Calculated properties

Task: estimate the transition-state theory on HSE06-D3(BJ)//r²SCAN+rVV10 with a CCSD(T) cluster correction result for the reaction O-H* + Si2Cl6 → O-Si(SiCl3)Cl2* + HCl (first ligand exchange; SiCl3 = trichlorosilyl) on Si(100)-(2×1), with one OH and one H on each dimer, and every OH on the same side of the row (1.18 nm² cell) (remark: r2SCAN+rVV10 missed its lab check on barriers; a higher saddle may lie on the way; a lower path may exist).
Answer: log10 k for the surface reaction of the adsorbed reactant (k in s⁻¹, 300 °C) 7.2 and log10 k for the surface reaction of the adsorbed reactant (k in s⁻¹, 400 °C) 7.9

Task: estimate the transition-state theory on HSE06-D3(BJ)//r²SCAN+rVV10 with a ωB97M-V cluster correction result for the etch step (*Ge)GeF3 → *GeF + GeF2(g) (GeF2 leaving; once the site has reacted with 2 HF) on (110)-oriented germanium in which every top surface atom carries one H atom (computational cell spanning 1.36 nm² in the surface plane) (remark: r2SCAN+rVV10 missed its lab check on barriers).
Answer: log10 of the first-order rate constant (s⁻¹) for crossing the reaction barrier at 25 °C 1.5, log10 of the first-order rate constant (s⁻¹) for crossing the reaction barrier at 250 °C 6.6 and log10 of the first-order rate constant (s⁻¹) for crossing the reaction barrier at 600 °C 9.3

Task: estimate the transition-state theory on rev-vdW-DF2//r²SCAN+rVV10 result for the ligand transfer F* + SiI(CH3)3 → I* + SiF(CH3)3, which hands I to a top Zn atom (originally bonded to 4 F and 1 O) on (10-10) surface of fluorinated wurtzite-type ZnO, 11.9 F atoms/nm² (simulation cell with a 1.34 nm² cross-section parallel to the surface) (remark: r2SCAN+rVV10 missed its lab check on barriers; a higher saddle may lie on the way; the surface is metastable, as it has a lower form).
Answer: log10 k (k in s⁻¹) at 150 °C, starting from the adsorbed state 8.9, log10 k (k in s⁻¹) at 250 °C, starting from the adsorbed state 9.7 and log10 k (k in s⁻¹) at 350 °C, starting from the adsorbed state 10.2

Task: estimate the transition-state theory on HSE06-D3(BJ)//r²SCAN+rVV10 result for the reaction SiH2(g) + H* → SiH3* (insertion in a surface bond) at a surface N atom on H-precovered GaN(000-1) (H on 3 of every 4 surface atoms, 1.05 nm² slab cell) (remark: not checked against measurements).
Answer: log10 k (s⁻¹) for barrier crossing from the adsorbed state, 700 °C -1.7, log10 k (s⁻¹) for barrier crossing from the adsorbed state, 900 °C 1.0 and log10 k (s⁻¹) for barrier crossing from the adsorbed state, 1100 °C 3.0

Task: estimate the transition-state theory on r²SCAN+rVV10 result for the reaction CCTBA → CO* + C11H10Co2O5* (dissociative adsorption) on bare Pt(111) (1.07 nm² cell) (remark: this method missed its lab check on barriers; its electronic state is in doubt).
Answer: log10 k (s⁻¹) for barrier crossing from the adsorbed state, 100 °C 9.8, log10 k (s⁻¹) for barrier crossing from the adsorbed state, 200 °C 10.5, log10 k (s⁻¹) for barrier crossing from the adsorbed state, 300 °C 11.0 and log10 k (s⁻¹) for barrier crossing from the adsorbed state, 400 °C 11.3

Task: estimate the transition-state theory on rev-vdW-DF2//r²SCAN+rVV10 result for the reaction O-H* + Mn(iPr-amd)2 → O-Mn(iPr-amd)* + HiPr-amd (first ligand exchange; iPr-amd = N,N'-diisopropylacetamidinato) on hydroxylated α-Al2O3(0001), with 15.3 bridging OH per nm² (1.37 nm² cell) (remark: r2SCAN+rVV10 missed its lab check on barriers; crowded by its periodic images; the products lie above the transition state).
Answer: log10 k (s⁻¹) for barrier crossing from the adsorbed state, 100 °C 10.4, log10 k (s⁻¹) for barrier crossing from the adsorbed state, 200 °C 10.9, log10 k (s⁻¹) for barrier crossing from the adsorbed state, 300 °C 11.3 and log10 k (s⁻¹) for barrier crossing from the adsorbed state, 400 °C 11.5

Task: estimate the transition-state theory on HSE06-D3(BJ)//r²SCAN+rVV10 result for the etch step (*NH)(*O)2SiF + HF(g) + NH3(g) → (*O)2SiF2···*NH2 + NH3(g) (HF adding across the Si-N back bond, with NH3 as the proton's relay; NH in place of one of the site's O neighbours) on OH-terminated α-cristobalite SiO<sub>2</sub>(101) (4.9 single silanols/nm²) (simulation cell with a 1.63 nm² cross-section parallel to the surface) (remark: r2SCAN+rVV10 missed its lab check on barriers; a higher saddle may lie on the way; the products lie above the transition state; the saddle covers only a later part of the step).
Answer: log10 k (k in s⁻¹) at 25 °C, starting from the adsorbed state 2.6, log10 k (k in s⁻¹) at 250 °C, starting from the adsorbed state 6.9 and log10 k (k in s⁻¹) at 600 °C, starting from the adsorbed state 9.2

Task: estimate the transition-state theory on RPBE//r²SCAN+rVV10 result for the reaction TiCl4 → TiCl3* + Cl* (dissociative adsorption) on bare amorphous InGaZnO4 (1.16 nm² cell) (remark: r2SCAN+rVV10 missed its lab check on barriers; a lower path may exist; one patch of a glass that a learned potential made).
Answer: log10 k for the surface reaction of the adsorbed reactant (k in s⁻¹, 100 °C) 9.5, log10 k for the surface reaction of the adsorbed reactant (k in s⁻¹, 200 °C) 10.1, log10 k for the surface reaction of the adsorbed reactant (k in s⁻¹, 300 °C) 10.5 and log10 k for the surface reaction of the adsorbed reactant (k in s⁻¹, 400 °C) 10.8

Q: What does transition-state theory on rev-vdW-DF2//r²SCAN+rVV10 give for the reaction N-Ta(NtBu)(NEt2)2* + NH3 + NH3 → N-Ta(NtBu)(NH2)(NEt2)* + HNEt2 + NH3 (co-reactant's ligand exchange; following N-H* + Ta(NtBu)(NEt2)3 → N-Ta(NtBu)(NEt2)2* + HNEt2; the grafted Ta is bonded to one NH of the surface) on β-Si3N4(0001) with 6.0 NH2 and 6.0 NH per nm² (1.50 nm² cell) (remark: r2SCAN+rVV10 missed its lab check on barriers)?
A: The log10 k for the surface reaction of the adsorbed reactant (k in s⁻¹, 100 °C) is -5.1, the log10 k for the surface reaction of the adsorbed reactant (k in s⁻¹, 200 °C) is -2.0, the log10 k for the surface reaction of the adsorbed reactant (k in s⁻¹, 300 °C) is -0.1 and the log10 k for the surface reaction of the adsorbed reactant (k in s⁻¹, 400 °C) is 1.3.

Q: What does transition-state theory on rev-vdW-DF2//r²SCAN+rVV10 give for the reaction O-InMe(dmp)* + H2O → O-In(OH)(dmp)* + CH4 (co-reactant's ligand exchange; following O-H* + InMe2(dmp) → O-InMe(dmp)* + CH4; the grafted In is bonded to two OH of the surface; dmp = 3-dimethylaminopropyl) on hydroxyl-terminated β-Ga<sub>2</sub>O<sub>3</sub>(010), 5.8 terminal OH and 5.8 bridging OH per nm² (cell cross-section 1.37 nm² parallel to the surface) (remark: r2SCAN+rVV10 missed its lab check on barriers; a higher saddle may lie on the way; the barrier may be largely the molecule's release from another site)?
A: The log10 k (s⁻¹) for barrier crossing from the adsorbed state, 300 °C is 1.4 and the log10 k (s⁻¹) for barrier crossing from the adsorbed state, 400 °C is 3.0.

Task: estimate the transition-state theory on RPBE//r²SCAN+rVV10 result for the reaction C2H5* + H* → C2H6(g) (recombinative desorption) at two bonded surface atoms (Ga-C2H5 and As-H) on otherwise clean GaAs(111)A-2×2 (cell cross-section 1.66 nm² parallel to the surface) (remark: r2SCAN+rVV10 missed its lab check on barriers; a higher saddle may lie on the way).
Answer: log k (base 10, s⁻¹), 400 °C 3.0, log k (base 10, s⁻¹), 550 °C 4.8 and log k (base 10, s⁻¹), 700 °C 6.1

Q: What does transition-state theory on RPBE//r²SCAN+rVV10 give for the ligand transfer Cl* + Hacnac → acnac* + HCl (acnac = 4-iminopent-2-en-2-olate), which hands acnac to a top Mg atom (originally bonded to 5 Cl) on MgCl<sub>2</sub>(10-14) surface (simulation cell with a 1.56 nm² cross-section parallel to the surface) (remark: r2SCAN+rVV10 missed its lab check on barriers)?
A: The log10 k (k in s⁻¹) at 150 °C, starting from the adsorbed state is -6.1, the log10 k (k in s⁻¹) at 250 °C, starting from the adsorbed state is -2.3 and the log10 k (k in s⁻¹) at 350 °C, starting from the adsorbed state is 0.2.

Q: What does transition-state theory on rev-vdW-DF2//r²SCAN+rVV10 give for the reaction CoCp(CO)2 → Co(C5H5)(CO)* + CO* (dissociative adsorption) on clean (0001) surface of Ti (cell cross-section 1.19 nm² parallel to the surface) (remark: r2SCAN+rVV10 missed its lab check on barriers; its electronic state is in doubt; may bind too weakly, as it quenches the slab's magnetism in r2SCAN+rVV10; r2SCAN+rVV10's magnetism here may be an artefact)?
A: The log10 k (s⁻¹) for barrier crossing from the adsorbed state, 100 °C is 3.6, the log10 k (s⁻¹) for barrier crossing from the adsorbed state, 200 °C is 5.6, the log10 k (s⁻¹) for barrier crossing from the adsorbed state, 300 °C is 6.9 and the log10 k (s⁻¹) for barrier crossing from the adsorbed state, 400 °C is 7.8.

Q: What does transition-state theory on r²SCAN+rVV10 give for the reaction O-H* + O-Y(C5H5)2* → (O)2Y(C5H5)* + CpH (later ligand exchange; following O-H* + YCp3 → O-Y(C5H5)2* + CpH; the grafted Y is bonded to one O and one OH of the surface) on hydroxylated bixbyite Y<sub>2</sub>O<sub>3</sub>(111) surface with a bridging OH density of 3.1 nm⁻² (cell cross-section 1.94 nm² parallel to the surface) (remark: this method missed its lab check on barriers)?
A: The log k (base 10, s⁻¹), 100 °C is -10.3, the log k (base 10, s⁻¹), 200 °C is -5.5, the log k (base 10, s⁻¹), 300 °C is -2.3 and the log k (base 10, s⁻¹), 400 °C is 0.0.

Task: estimate the transition-state theory on rev-vdW-DF2//r²SCAN+rVV10 result for the reaction F* + SiF3* → SiF4 (ligand's removal by a reducing agent's fragment; following SiF4 → SiF3* + F*; the grafted Si is bonded to two Cu of the surface) on clean (111) surface of Cu (cell cross-section 0.88 nm² parallel to the surface) (remark: not checked against measurements).
Answer: log k (base 10, s⁻¹), 100 °C 8.9, log k (base 10, s⁻¹), 200 °C 9.6, log k (base 10, s⁻¹), 300 °C 10.1 and log k (base 10, s⁻¹), 400 °C 10.4

Task: estimate the transition-state theory on HSE06-D3(BJ)//r²SCAN+rVV10 result for the ligand transfer F* + Si(CH3)4 → CH3* + SiF(CH3)3, which hands CH3 to a top Pb atom (originally bonded to 7 F) on β-PbF2(111) (1.35 nm² cell) (remark: r2SCAN+rVV10 missed its lab check on barriers; a lower path may exist; a surface atom is also pulled from its site).
Answer: log10 k (k in s⁻¹) at 150 °C, starting from the adsorbed state -9.3, log10 k (k in s⁻¹) at 250 °C, starting from the adsorbed state -5.2 and log10 k (k in s⁻¹) at 350 °C, starting from the adsorbed state -2.4